First-principles data

RbYO2 (space group R-3m) / r2SCAN meta-GGA / electric field gradient V_zz at O: 0.19 ×10²¹ V/m² / oxygen electric field gradient (EFG) asymmetry parameter: 0.00 / magnitude of the O quadrupole coupling constant: 0.118 MHz / highest zero-field quadrupole resonance frequency of the O nuclei: 0.035 MHz
Hf6Sn2As (space group P-62m) / r2SCAN meta-GGA / electric field gradient V_zz at Sn: 8.10 ×10²¹ V/m² / tin electric field gradient (EFG) asymmetry parameter: 0.00 / electric field gradient V_zz at As: -6.46 ×10²¹ V/m² / arsenic electric field gradient (EFG) asymmetry parameter: 0.00 / magnitude of the As quadrupole coupling constant: 48.6 MHz / highest zero-field quadrupole resonance frequency of the As nuclei: 24.3 MHz
Sc4GaC2S (space group P-6m2) / r2SCAN meta-GGA / electric field gradient V_zz at Ga: -20.3 ×10²¹ V/m² / gallium electric field gradient (EFG) asymmetry parameter: 0.00 / magnitude of the Ga quadrupole coupling constant: 83.8 MHz / highest zero-field quadrupole resonance frequency of the Ga nuclei: 41.9 MHz / electric field gradient V_zz at C: 0.41 ×10²¹ V/m² / carbon electric field gradient (EFG) asymmetry parameter: 0.00
BaYCuS3 (space group P21/m) / r2SCAN meta-GGA / electric field gradient V_zz at Ba: -4.73 ×10²¹ V/m² / barium electric field gradient (EFG) asymmetry parameter: 0.18 / magnitude of the Ba quadrupole coupling constant: 27.0 MHz / highest zero-field quadrupole resonance frequency of the Ba nuclei: 13.6 MHz / electric field gradient V_zz at Y: 1.89 ×10²¹ V/m² / yttrium electric field gradient (EFG) asymmetry parameter: 0.76
Tl2AgPbBr6 (space group P21/c) / r²SCAN+rVV10 / electric field gradient V_zz at Tl: -3.53 ×10²¹ V/m² / thallium electric field gradient (EFG) asymmetry parameter: 0.43 / electric field gradient V_zz at Ag: -1.34 ×10²¹ V/m² / silver electric field gradient (EFG) asymmetry parameter: 0.50 / electric field gradient V_zz at Pb: 2.64 ×10²¹ V/m² / lead electric field gradient (EFG) asymmetry parameter: 0.90
AcHSe (space group P63/mmc) / r2SCAN meta-GGA / electric field gradient V_zz at Ac: 18.3 ×10²¹ V/m² / actinium electric field gradient (EFG) asymmetry parameter: 0.00 / electric field gradient V_zz at H: -0.34 ×10²¹ V/m² / hydrogen electric field gradient (EFG) asymmetry parameter: 0.00 / magnitude of the H quadrupole coupling constant: 0.024 MHz / highest zero-field quadrupole resonance frequency of the H nuclei: 0.018 MHz
La4FeIn (space group Immm) / r2SCAN meta-GGA / electric field gradient V_zz at Fe: -2.21 ×10²¹ V/m² / iron electric field gradient (EFG) asymmetry parameter: 0.86 / electric field gradient V_zz at In: -3.36 ×10²¹ V/m² / indium electric field gradient (EFG) asymmetry parameter: 0.12 / magnitude of the In quadrupole coupling constant: 62.7 MHz / highest zero-field quadrupole resonance frequency of the In nuclei: 10.4 MHz
BaMgPtGa2 (space group Imm2) / r2SCAN meta-GGA / electric field gradient V_zz at Ba: 7.82 ×10²¹ V/m² / barium electric field gradient (EFG) asymmetry parameter: 0.84 / magnitude of the Ba quadrupole coupling constant: 44.6 MHz / highest zero-field quadrupole resonance frequency of the Ba nuclei: 24.8 MHz / electric field gradient V_zz at Mg: -1.28 ×10²¹ V/m² / magnesium electric field gradient (EFG) asymmetry parameter: 0.61
C11H19NO (space group P-1) / r²SCAN+rVV10 / electric field gradient V_zz at O: -15.6 ×10²¹ V/m² / oxygen electric field gradient (EFG) asymmetry parameter: 0.25 / magnitude of the O quadrupole coupling constant: 9.63 MHz / highest zero-field quadrupole resonance frequency of the O nuclei: 2.85 MHz / electric field gradient V_zz at N: -6.44 ×10²¹ V/m² / nitrogen electric field gradient (EFG) asymmetry parameter: 0.38
ZrRu5Al4 (space group P4/mmm) / r2SCAN meta-GGA / electric field gradient V_zz at Zr: -1.68 ×10²¹ V/m² / zirconium electric field gradient (EFG) asymmetry parameter: 0.00 / magnitude of the Zr quadrupole coupling constant: 7.13 MHz / highest zero-field quadrupole resonance frequency of the Zr nuclei: 2.14 MHz
NbTeS4 (space group P-1) / r²SCAN+rVV10 / electric field gradient V_zz at Nb: -8.02 ×10²¹ V/m² / niobium electric field gradient (EFG) asymmetry parameter: 0.05 / magnitude of the Nb quadrupole coupling constant: 62.0 MHz / highest zero-field quadrupole resonance frequency of the Nb nuclei: 10.3 MHz / electric field gradient V_zz at Te: -80.2 ×10²¹ V/m² / tellurium electric field gradient (EFG) asymmetry parameter: 0.10
SrAu2Si (space group Cmcm) / r2SCAN meta-GGA / electric field gradient V_zz at Sr: 4.87 ×10²¹ V/m² / strontium electric field gradient (EFG) asymmetry parameter: 0.49 / magnitude of the Sr quadrupole coupling constant: 35.9 MHz / highest zero-field quadrupole resonance frequency of the Sr nuclei: 5.87 MHz / electric field gradient V_zz at Si: 1.98 ×10²¹ V/m² / silicon electric field gradient (EFG) asymmetry parameter: 0.21
WCrIr2 (space group I4/mmm) / r2SCAN meta-GGA / electric field gradient V_zz at W: -3.01 ×10²¹ V/m² / tungsten electric field gradient (EFG) asymmetry parameter: 0.00 / electric field gradient V_zz at Cr: 0.60 ×10²¹ V/m² / chromium electric field gradient (EFG) asymmetry parameter: 0.00 / magnitude of the Cr quadrupole coupling constant: 2.17 MHz / highest zero-field quadrupole resonance frequency of the Cr nuclei: 1.09 MHz
HfZnGaAl (space group Pmmm) / r2SCAN meta-GGA / electric field gradient V_zz at Al: 3.01 ×10²¹ V/m² / aluminum electric field gradient (EFG) asymmetry parameter: 0.30 / magnitude of the Al quadrupole coupling constant: 10.7 MHz / highest zero-field quadrupole resonance frequency of the Al nuclei: 3.14 MHz
YAuGa (space group P63/mmc) / r2SCAN meta-GGA / electric field gradient V_zz at Y: -0.28 ×10²¹ V/m² / yttrium electric field gradient (EFG) asymmetry parameter: 0.00 / electric field gradient V_zz at Ga: 12.5 ×10²¹ V/m² / gallium electric field gradient (EFG) asymmetry parameter: 0.00 / magnitude of the Ga quadrupole coupling constant: 51.8 MHz / highest zero-field quadrupole resonance frequency of the Ga nuclei: 25.9 MHz
Fe14AlSi (space group P4/mmm) / r2SCAN meta-GGA / electric field gradient V_zz at Al: 0.19 ×10²¹ V/m² / aluminum electric field gradient (EFG) asymmetry parameter: 0.00 / magnitude of the Al quadrupole coupling constant: 0.669 MHz / highest zero-field quadrupole resonance frequency of the Al nuclei: 0.201 MHz / electric field gradient V_zz at Si: 0.28 ×10²¹ V/m² / silicon electric field gradient (EFG) asymmetry parameter: 0.00
V3Ni2Ir3 (space group Immm) / r2SCAN meta-GGA / electric field gradient V_zz at Ni: -1.29 ×10²¹ V/m² / nickel electric field gradient (EFG) asymmetry parameter: 0.73 / magnitude of the Ni quadrupole coupling constant: 5.05 MHz / highest zero-field quadrupole resonance frequency of the Ni nuclei: 2.74 MHz
CsTmCoS3 (space group Cmcm) / r²SCAN+rVV10 / electric field gradient V_zz at Cs: 7.55 ×10²¹ V/m² / cesium electric field gradient (EFG) asymmetry parameter: 0.60 / magnitude of the Cs quadrupole coupling constant: 0.626 MHz / highest zero-field quadrupole resonance frequency of the Cs nuclei: 0.129 MHz / electric field gradient V_zz at Co: 2.13 ×10²¹ V/m² / cobalt electric field gradient (EFG) asymmetry parameter: 0.91
LaMg2Zn2Sn2 (space group R-3m) / r2SCAN meta-GGA / electric field gradient V_zz at Sn: -7.48 ×10²¹ V/m² / tin electric field gradient (EFG) asymmetry parameter: 0.00
Ag2GeBr4 (space group Fdd2) / r²SCAN+rVV10 / electric field gradient V_zz at Ag: 0.87 ×10²¹ V/m² / silver electric field gradient (EFG) asymmetry parameter: 0.56 / electric field gradient V_zz at Ge: 1.98 ×10²¹ V/m² / germanium electric field gradient (EFG) asymmetry parameter: 0.58 / magnitude of the Ge quadrupole coupling constant: 9.37 MHz / highest zero-field quadrupole resonance frequency of the Ge nuclei: 1.52 MHz
MnPd6Au2 (space group P-1) / r2SCAN meta-GGA / electric field gradient V_zz at Mn: 0.41 ×10²¹ V/m² / manganese electric field gradient (EFG) asymmetry parameter: 0.68 / magnitude of the Mn quadrupole coupling constant: 3.27 MHz / highest zero-field quadrupole resonance frequency of the Mn nuclei: 0.912 MHz
BiAlTaO6 (space group P312) / r2SCAN meta-GGA / electric field gradient V_zz at O: 7.51 ×10²¹ V/m² / oxygen electric field gradient (EFG) asymmetry parameter: 0.47 / magnitude of the O quadrupole coupling constant: 4.65 MHz / highest zero-field quadrupole resonance frequency of the O nuclei: 1.34 MHz
Tl2PtI4Br2 (space group C2/m) / r²SCAN+rVV10 / electric field gradient V_zz at Tl: -4.51 ×10²¹ V/m² / thallium electric field gradient (EFG) asymmetry parameter: 0.73 / electric field gradient V_zz at I: 75.2 ×10²¹ V/m² / iodine electric field gradient (EFG) asymmetry parameter: 0.08 / magnitude of the I quadrupole coupling constant: 1251 MHz / highest zero-field quadrupole resonance frequency of the I nuclei: 375 MHz
La2NbN3 (space group C2/c) / r2SCAN meta-GGA / electric field gradient V_zz at Nb: -8.92 ×10²¹ V/m² / niobium electric field gradient (EFG) asymmetry parameter: 0.49 / magnitude of the Nb quadrupole coupling constant: 69.0 MHz / highest zero-field quadrupole resonance frequency of the Nb nuclei: 11.3 MHz
Mg3PdAl3Si2 (space group P-62m) / r2SCAN meta-GGA / electric field gradient V_zz at Si: -0.64 ×10²¹ V/m² / silicon electric field gradient (EFG) asymmetry parameter: 0.00
Ca3Rh(CN)3 (space group P63/m) / r2SCAN meta-GGA / electric field gradient V_zz at Ca: 2.34 ×10²¹ V/m² / calcium electric field gradient (EFG) asymmetry parameter: 0.52 / magnitude of the Ca quadrupole coupling constant: 2.30 MHz / highest zero-field quadrupole resonance frequency of the Ca nuclei: 0.480 MHz / electric field gradient V_zz at Rh: 6.18 ×10²¹ V/m² / rhodium electric field gradient (EFG) asymmetry parameter: 0.00
KNiAsCl6 (space group P312) / r²SCAN+U+rVV10 / electric field gradient V_zz at K: -1.19 ×10²¹ V/m² / potassium electric field gradient (EFG) asymmetry parameter: 0.00 / magnitude of the K quadrupole coupling constant: 1.74 MHz / highest zero-field quadrupole resonance frequency of the K nuclei: 0.868 MHz / electric field gradient V_zz at Ni: 0.31 ×10²¹ V/m² / nickel electric field gradient (EFG) asymmetry parameter: 0.00
Zr2Pt3Au3 (space group R32) / r2SCAN meta-GGA / electric field gradient V_zz at Zr: 4.16 ×10²¹ V/m² / zirconium electric field gradient (EFG) asymmetry parameter: 0.00 / magnitude of the Zr quadrupole coupling constant: 17.7 MHz / highest zero-field quadrupole resonance frequency of the Zr nuclei: 5.31 MHz
LaAgAu (space group Immm) / r2SCAN meta-GGA / electric field gradient V_zz at La: 4.26 ×10²¹ V/m² / lanthanum electric field gradient (EFG) asymmetry parameter: 0.03 / magnitude of the La quadrupole coupling constant: 21.2 MHz / highest zero-field quadrupole resonance frequency of the La nuclei: 4.55 MHz / electric field gradient V_zz at Ag: 13.1 ×10²¹ V/m² / silver electric field gradient (EFG) asymmetry parameter: 0.23
LaCuNb2O7Cl (space group Pbam) / r²SCAN+U / electric field gradient V_zz at La: 7.80 ×10²¹ V/m² / lanthanum electric field gradient (EFG) asymmetry parameter: 0.91 / magnitude of the La quadrupole coupling constant: 38.8 MHz / highest zero-field quadrupole resonance frequency of the La nuclei: 7.58 MHz / electric field gradient V_zz at Cu: -10.3 ×10²¹ V/m² / copper electric field gradient (EFG) asymmetry parameter: 0.09
La3NiRh (space group C2/m) / r2SCAN meta-GGA / electric field gradient V_zz at Ni: -5.86 ×10²¹ V/m² / nickel electric field gradient (EFG) asymmetry parameter: 0.38 / magnitude of the Ni quadrupole coupling constant: 22.9 MHz / highest zero-field quadrupole resonance frequency of the Ni nuclei: 11.8 MHz / electric field gradient V_zz at Rh: -2.94 ×10²¹ V/m² / rhodium electric field gradient (EFG) asymmetry parameter: 0.01
CsCeTa2O7 (space group P4/mmm) / r²SCAN+U / electric field gradient V_zz at Cs: 2.13 ×10²¹ V/m² / cesium electric field gradient (EFG) asymmetry parameter: 0.00 / magnitude of the Cs quadrupole coupling constant: 0.177 MHz / highest zero-field quadrupole resonance frequency of the Cs nuclei: 0.038 MHz / electric field gradient V_zz at Ta: -15.9 ×10²¹ V/m² / tantalum electric field gradient (EFG) asymmetry parameter: 0.00